First-principles data

We ran MACE-MPA-0 (machine-learned potential) on Mg5Y [P4/mmm, no. 123] and found that its structural energy difference relative to the Cmmm form is 14.51 meV per atom.